DFT results

- hexagonal NbAu2 in P6/mmm, at 12 GPa: hybrid DFT (HSE06) mean density of states in a window of roughly ±0.2 eV centred on EF 0.213 states/eV per atom, Fermi-surface average of vF 7.928 10⁵ m/s